{"formula": "Al-substituted ZnTe (F-43m, 3.12% Al occupancy on the Zn site, 5.6×10²⁰ cm⁻³)", "case": "regular array of uncharged dopant atoms, r2SCAN+rVV10-optimized cell of the undoped host, spin-orbit effects omitted", "xc": "r²SCAN", "remark": "not checked against measurements", "penetration of the Fermi level into the rigid conduction band of the undoped host filled with as many electrons [eV]": 0.576, "rigid-band density of states at the Fermi level of the undoped host at the same electron concentration [per eV per cm³]": 3.6e+21}
{"formula": "rutile GeO2 (P42/mnm) with a 2.08% Sb fraction on the Ge sublattice (7.5×10²⁰ cm⁻³)", "case": "periodic dopants in charge state q = 0, undoped lattice parameters from r2SCAN, w/o SOC", "xc": "r²SCAN", "remark": "not checked against measurements", "Fermi energy EF above the conduction-band minimum (CBM) [eV]": 0.877}
{"formula": "lanthanum-doped c-SrTiO3 (Pm-3m) (La on 12.5% of Sr sites, 2.1×10²¹ La atoms per cm³)", "case": "periodic dopants in charge state q = 0, undoped lattice parameters from r2SCAN, w/o SOC", "xc": "HSE06 on r2SCAN geometries", "remark": "not checked against measurements; forms that distort the whole host were lower", "electron Fermi energy (EF − Ec) with the donors replaced by host atoms and their electrons compensated by jellium [eV]": 0.262}
{"formula": "MgZnO2 (Pmc21) with Ce on 6.25% of the Mg sites (1.3×10²¹ cm⁻³)", "case": "ordered alloy, periodic array of neutral dopants, at the undoped r2SCAN lattice, no spin-orbit coupling", "xc": "TASK on r2SCAN geometries", "remark": "not checked against measurements", "Fermi energy EF above the conduction-band minimum (CBM) [eV]": 0.960}
{"formula": "InGaZnO4 (space group R3m) doped with 1.4×10²¹ cm⁻³ Sc on 11.1% of the Zn sites", "case": "crystal with separate Ga and Zn layers, neutral dopants in a periodic supercell, undoped r2SCAN lattice parameters, without SOC", "xc": "r²SCAN", "remark": "not checked against measurements", "Fermi energy EF above the conduction-band minimum (CBM) [eV]": 1.306}
{"formula": "F-43m BP with [Te_P] = 2.7×10²¹ cm⁻³ (6.25% of P sites)", "case": "periodic dopants in charge state q = 0, undoped lattice parameters from r2SCAN, w/o SOC", "xc": "r²SCAN", "remark": "not checked against measurements", "electron Fermi energy (EF − Ec) with the donors replaced by host atoms and their electrons compensated by jellium [eV]": 0.469}
{"formula": "Si-substituted InSb (F-43m, 6.25% Si occupancy on the In site, 9.0×10²⁰ cm⁻³)", "case": "regular array of uncharged dopant atoms, r2SCAN+rVV10-optimized cell of the undoped host, spin-orbit effects omitted", "xc": "r²SCAN", "remark": "not checked against measurements", "penetration of the Fermi level into the rigid conduction band of the undoped host filled with as many electrons [eV]": 1.082, "rigid-band density of states at the Fermi level of the undoped host at the same electron concentration [per eV per cm³]": 4.1e+21}
{"formula": "F-43m BAs with [S_As] = 1.1×10²¹ cm⁻³ (3.12% of As sites)", "case": "periodic dopants in charge state q = 0, undoped lattice parameters from r2SCAN, w/o SOC", "xc": "r²SCAN", "remark": "not checked against measurements", "Fermi energy EF above the conduction-band minimum (CBM) [eV]": 0.281}
{"formula": "Cl-doped anatase TiO2 (I41/amd) with 1.56% of the O sites substituted (9.1×10²⁰ cm⁻³)", "case": "neutral dopant array, unrelaxed cell (undoped r2SCAN lattice), site symmetry m, SOC off", "xc": "LAK on r2SCAN geometries", "remark": "not checked against measurements; another form is close in energy, and other methods may prefer it", "Fermi energy EF above the conduction-band minimum (CBM) [eV]": 0.290}
{"formula": "Al-doped MgZnO2 (Pmc2₁), 12.5% Al_Zn, 2.6×10²¹ cm⁻³", "case": "long-range-ordered alloy, regularly spaced neutral dopants, constrained to the pristine r2SCAN cell, no SO coupling", "xc": "r²SCAN", "remark": "not checked against measurements", "Fermi energy EF above the conduction-band minimum (CBM) [eV]": 1.543}
{"formula": "P63mc ZnO containing 1.2×10²¹ cm⁻³ of As_Zn substitutional defects (2.78% of Zn sites)", "case": "neutral dopant array, unrelaxed cell (undoped r2SCAN lattice), site symmetry m, SOC off", "xc": "TASK on r2SCAN geometries", "remark": "not checked against measurements; another form is close in energy, and other methods may prefer it", "penetration of the Fermi level into the rigid conduction band of the undoped host filled with as many electrons [eV]": 1.139, "rigid-band density of states at the Fermi level of the undoped host at the same electron concentration [per eV per cm³]": 2e+21}
{"formula": "Ta-doped anatase TiO2 (I41/amd) with 1.56% of the Ti sites substituted (4.6×10²⁰ cm⁻³)", "case": "periodic dopants in charge state q = 0, undoped lattice parameters from r2SCAN, w/o SOC", "xc": "r²SCAN", "remark": "not checked against measurements", "Fermi energy EF above the conduction-band minimum (CBM) [eV]": 0.212}
{"formula": "Ga-doped MgZnO2 (Pmc2₁), 6.25% Ga_Mg, 1.3×10²¹ cm⁻³", "case": "long-range-ordered alloy, regularly spaced neutral dopants, constrained to the pristine r2SCAN cell, no SO coupling", "xc": "TASK on r2SCAN geometries", "remark": "not checked against measurements", "penetration of the Fermi level into the rigid conduction band of the undoped host filled with as many electrons [eV]": 1.021, "rigid-band density of states at the Fermi level of the undoped host at the same electron concentration [per eV per cm³]": 2.3e+21}
{"formula": "Ce-doped MgZnO2 (Pmc2₁), 12.5% Ce_Zn, 2.6×10²¹ cm⁻³", "case": "long-range-ordered alloy, regularly spaced neutral dopants, constrained to the pristine r2SCAN cell, no SO coupling", "xc": "HSE06 on r2SCAN geometries", "remark": "not checked against measurements", "electron Fermi energy (EF − Ec) with the donors replaced by host atoms and their electrons compensated by jellium [eV]": 1.692}
{"formula": "F-43m GaSb with [Se_Sb] = 1.1×10²¹ cm⁻³ (6.25% of Sb sites)", "case": "regular array of uncharged dopant atoms, r2SCAN+rVV10-optimized cell of the undoped host, spin-orbit effects omitted", "xc": "HSE06 on r2SCAN geometries", "remark": "not checked against measurements; the Fermi level is uncertain; the sampled k-points may miss some valleys", "Fermi energy EF above the conduction-band minimum (CBM) [eV]": 0.802}
{"formula": "rutile GeO2 (P42/mnm) with H on 2.08% of the O sites (1.5×10²¹ cm⁻³)", "case": "periodic array of neutral dopants, at the undoped r2SCAN lattice, no spin-orbit coupling", "xc": "LAK on r2SCAN geometries", "remark": "not checked against measurements", "electron Fermi energy (EF − Ec) with the donors replaced by host atoms and their electrons compensated by jellium [eV]": 1.265}
{"formula": "GaAlAs2 (P-4m2) with Se on 6.25% of the As sites (1.4×10²¹ cm⁻³)", "case": "ordered alloy, periodic array of neutral dopants, at the undoped r2SCAN lattice, no spin-orbit coupling", "xc": "HSE06 on r2SCAN geometries", "remark": "not checked against measurements; the sampled k-points may miss some valleys", "electron Fermi energy (EF − Ec) with the donors replaced by host atoms and their electrons compensated by jellium [eV]": 0.505}
{"formula": "hydrogen-doped c-SrTiO3 (Pm-3m) (H on 4.17% of O sites, 2.1×10²¹ H atoms per cm³)", "case": "periodic dopants in charge state q = 0, undoped lattice parameters from r2SCAN, w/o SOC", "xc": "r²SCAN", "remark": "not checked against measurements", "penetration of the Fermi level into the rigid conduction band of the undoped host filled with as many electrons [eV]": 0.220, "rigid-band density of states at the Fermi level of the undoped host at the same electron concentration [per eV per cm³]": 1.6e+22}
{"formula": "InGaZnO4 (space group R3m) doped with 1.4×10²¹ cm⁻³ Br on 2.78% of the O sites", "case": "layered host with Ga and Zn in separate planes, neutral periodic dopants, site surrounded by 1 Ga and 3 Zn, undoped r2SCAN lattice kept, Wyckoff site symmetry m, no SOC", "xc": "r²SCAN", "remark": "not checked against measurements", "penetration of the Fermi level into the rigid conduction band of the undoped host filled with as many electrons [eV]": 1.338, "rigid-band density of states at the Fermi level of the undoped host at the same electron concentration [per eV per cm³]": 2.1e+21}
{"formula": "BP (F-43m) with Ge on 3.12% of the B sites (1.3×10²¹ cm⁻³)", "case": "periodic array of neutral dopants, at the undoped r2SCAN lattice, no spin-orbit coupling", "xc": "HSE06 on r2SCAN geometries", "remark": "not checked against measurements", "penetration of the Fermi level into the rigid conduction band of the undoped host filled with as many electrons [eV]": 0.310, "rigid-band density of states at the Fermi level of the undoped host at the same electron concentration [per eV per cm³]": 6.9e+21}
{"formula": "Zn2SnO4 (P4122) doped with 1.5×10^21 cm^-3 In on Zn sites (6.25% substitution)", "case": "ordered neutral dopants, site CN = 6 (O neighbors), undoped-host lattice (r2SCAN), site sym. 2, w/o SOC", "xc": "TASK on r2SCAN geometries", "remark": "not checked against measurements; another form is close in energy, and other methods may prefer it", "penetration of the Fermi level into the rigid conduction band of the undoped host filled with as many electrons [eV]": 1.286, "rigid-band density of states at the Fermi level of the undoped host at the same electron concentration [per eV per cm³]": 2.3e+21}
{"formula": "P6_3mc ZnO with a substitutional H_O concentration of 5.9×10²⁰ cm⁻³ (1.39% of O sites)", "case": "periodic dopants in charge state q = 0, undoped lattice parameters from r2SCAN, w/o SOC", "xc": "LAK on r2SCAN geometries", "remark": "not checked against measurements", "Fermi energy EF above the conduction-band minimum (CBM) [eV]": 0.748}
{"formula": "wz-CdS (P6_3mc) with I substituting on 6.25% of the S sites, 1.2×10²¹ cm⁻³", "case": "regular array of uncharged dopant atoms, r2SCAN+rVV10-optimized cell of the undoped host, spin-orbit effects omitted", "xc": "LAK on r2SCAN geometries", "remark": "not checked against measurements", "Fermi energy EF above the conduction-band minimum (CBM) [eV]": 1.249}
{"formula": "Zn2SnO4 (P4122) doped with 3.1×10^21 cm^-3 Ce on Zn sites (12.5% substitution)", "case": "neutral impurity under periodic boundary conditions, site surrounded by 4 O, cell held at the undoped r2SCAN lattice, without spin-orbit coupling", "xc": "TASK on r2SCAN geometries", "remark": "not checked against measurements", "Fermi energy EF above the conduction-band minimum (CBM) [eV]": 1.690}
{"formula": "Ga-doped MgZnO2 (Pmc2₁), 12.5% Ga_Mg, 2.6×10²¹ cm⁻³", "case": "long-range-ordered alloy, regularly spaced neutral dopants, constrained to the pristine r2SCAN cell, no SO coupling", "xc": "r²SCAN", "remark": "not checked against measurements", "penetration of the Fermi level into the rigid conduction band of the undoped host filled with as many electrons [eV]": 1.563, "rigid-band density of states at the Fermi level of the undoped host at the same electron concentration [per eV per cm³]": 3.4e+21}
{"formula": "AlP (F-43m) with Sn on 3.12% of the Al sites (7.6×10²⁰ cm⁻³)", "case": "periodic array of neutral dopants, at the undoped r2SCAN lattice, no spin-orbit coupling", "xc": "TASK on r2SCAN geometries", "remark": "not checked against measurements", "electron Fermi energy (EF − Ec) with the donors replaced by host atoms and their electrons compensated by jellium [eV]": 0.376}
{"formula": "F-43m AlP with [Se_P] = 1.5×10²¹ cm⁻³ (6.25% of P sites)", "case": "periodic dopants in charge state q = 0, undoped lattice parameters from r2SCAN, w/o SOC", "xc": "TASK on r2SCAN geometries", "remark": "not checked against measurements", "penetration of the Fermi level into the rigid conduction band of the undoped host filled with as many electrons [eV]": 0.550, "rigid-band density of states at the Fermi level of the undoped host at the same electron concentration [per eV per cm³]": 5.1e+21}
{"formula": "GaAlAs2 (space group P-4m2) with 6.25% of the As atoms replaced by Te (1.4×10²¹ cm⁻³)", "case": "long-range-ordered alloy, regularly spaced neutral dopants, constrained to the pristine r2SCAN cell, no SO coupling", "xc": "LAK on r2SCAN geometries", "remark": "not checked against measurements; the sampled k-points may miss some valleys", "Fermi energy EF above the conduction-band minimum (CBM) [eV]": 0.487}
{"formula": "GaAlAs2 (space group P-4m2) with 12.5% of the Ga atoms replaced by Si (1.4×10²¹ cm⁻³)", "case": "long-range-ordered alloy, regularly spaced neutral dopants, constrained to the pristine r2SCAN cell, no SO coupling", "xc": "TASK on r2SCAN geometries", "remark": "not checked against measurements", "penetration of the Fermi level into the rigid conduction band of the undoped host filled with as many electrons [eV]": 0.586, "rigid-band density of states at the Fermi level of the undoped host at the same electron concentration [per eV per cm³]": 6.9e+21}
{"formula": "ZnSe (F-43m) with Cl on 3.12% of the Se sites (6.9×10²⁰ cm⁻³)", "case": "periodic array of neutral dopants, at the undoped r2SCAN lattice, no spin-orbit coupling", "xc": "TASK on r2SCAN geometries", "remark": "not checked against measurements; the sampled k-points may miss some valleys", "Fermi energy EF above the conduction-band minimum (CBM) [eV]": 1.006}
{"formula": "P63mc ZnO containing 2.6×10²¹ cm⁻³ of Ti_Zn substitutional defects (6.25% of Zn sites)", "case": "neutral dopant array, unrelaxed cell (undoped r2SCAN lattice), site symmetry m, SOC off", "xc": "HSE06 on r2SCAN geometries", "remark": "not checked against measurements; another form is close in energy, and other methods may prefer it", "Fermi energy EF above the conduction-band minimum (CBM) [eV]": 1.762}
{"formula": "Zn2SnO4 (P4122) doped with 1.5×10^21 cm^-3 F on O sites (3.12% substitution)", "case": "neutral dopants in a periodic cell, adjacent to 3 Zn and 1 Sn, pure-host r2SCAN lattice, point group 1 at the site, spin-orbit coupling excluded", "xc": "TASK on r2SCAN geometries", "remark": "not checked against measurements; another form is close in energy, and other methods may prefer it", "electron Fermi energy (EF − Ec) with the donors replaced by host atoms and their electrons compensated by jellium [eV]": 1.301}